First-principles data

compound & space group & case & functional & hole mass (harmonic mean over directions) [m_e] \\
\hline
ScHfNO2 & I212121 & +2% biaxial strain in the (001) plane, other dimensions held & LDA & 0.958 \\
Na2Mg2AsP & P-4m2 & - & PBEsol & 0.283 \\